Calculated properties

Calculations on Sn4Ge2SeTe5 [P3m1] (-1.5% biaxial strain in the (0001) plane) with PBE yield a (0001) out-of-plane strain of 1.682 %.
Calculations on Li$_8$HfO$_6$ [#148] (+1.2% biaxial strain parallel to (0001)) with PBEsol yield a (0001) out-of-plane strain of -0.714 %.
With PBEsol, we obtain for β-Cr$_2$N [#162] (+1.5% biaxial strain parallel to (0001)) a (0001) out-of-plane strain of -1.627 %.
Calculations on In2Al3As5 [R3m] (-1.5% biaxial strain in the (0001) plane) with PBEsol yield a (0001) out-of-plane strain of 0.880 %.
With PBEsol, we obtain for Fe$_3$Co$_{10}$Pt [#156] (+1% biaxial strain parallel to (0001)) a (0001) out-of-plane strain of -0.631 %.
Calculations on α-quartz SiO2 [P3221] (-0.8% biaxial strain in the (0001) plane) with PBE yield a (0001) out-of-plane strain of 0.157 %.
Calculations on TaWMo$_2$Se$_8$ [#187] (-0.8% biaxial strain parallel to (0001)) with PBE+D3(BJ) yield a (0001) out-of-plane strain of 0.289 %.
With r2SCAN, we obtain for LiPdGaF6 [P-31c] (-1% biaxial strain in the (0001) plane) a (0001) out-of-plane strain of 1.312 %.
Calculations on BiTe [R-3m] (-1% biaxial strain in the (0001) plane) with PBE yield a (0001) out-of-plane strain of 1.777 %.
With PBEsol, we obtain for GeSi$_2$C$_2$Sn [#156] (+1.5% biaxial strain parallel to (0001)) a (0001) out-of-plane strain of -0.545 %.
With PBEsol, we obtain for Li4AuCuSb2 [R3m] (+1% biaxial strain in the (0001) plane) a (0001) out-of-plane strain of -0.305 %.
With PBE+D3(BJ), we obtain for Ga4TeSeS2 [P3m1, no. 156] (+0.8% biaxial strain in the (0001) plane) a (0001) out-of-plane strain of -0.536 %.
With PBEsol, we obtain for Co$_2$Cu [#164] (-2% biaxial strain parallel to (0001)) a (0001) out-of-plane strain of 1.156 %.
With PBEsol, we obtain for Ga$_3$P$_2$As [#156] (+0.8% biaxial strain parallel to (0001)) a (0001) out-of-plane strain of -0.367 %.
With PBE+D3(BJ), we obtain for ScSe [#164] (-2% biaxial strain parallel to (0001)) a (0001) out-of-plane strain of 1.490 %.
With PBEsol, we obtain for rhombohedral BiFeO$_3$ [#161] (-1.2% biaxial strain parallel to (0001)) a (0001) out-of-plane strain of 1.107 %.
Calculations on ordered Na$_{0.5}$Li$_{0.5}$S [#194] (+1.5% biaxial strain parallel to (0001)) with PBEsol yield a (0001) out-of-plane strain of -0.735 %.
Calculations on ordered W$_{0.5}$Mo$_{0.5}$Ru$_3$ [#187] (+3% biaxial strain parallel to (0001)) with PBEsol yield a (0001) out-of-plane strain of -1.996 %.
With PBE+D3(BJ), we obtain for In2SeS [P-6m2] (+1.5% biaxial strain in the (0001) plane) a (0001) out-of-plane strain of -1.045 %.
With rev-vdW-DF2, we obtain for MoVTe$_2$Se$_2$ [#156] (+0.5% biaxial strain parallel to (0001)) a (0001) out-of-plane strain of -0.299 %.
Calculations on D019 Fe$_3$Sn (-0.5% biaxial strain parallel to (0001)) with PBE yield a (0001) out-of-plane strain of 0.358 %.
Calculations on In$_9$Al$_2$GaTe$_3$Se$_9$ [#157] (+2% biaxial strain parallel to (0001)) with PBE+D3(BJ) yield a (0001) out-of-plane strain of -1.219 %.
Calculations on Ti8Al4CN3 [P-3m1] (+1% biaxial strain in the (0001) plane) with r2SCAN yield a (0001) out-of-plane strain of -0.597 %.
With PBE+D3(BJ), we obtain for MoSTe [#160] (+1.2% biaxial strain parallel to (0001)) a (0001) out-of-plane strain of -0.711 %.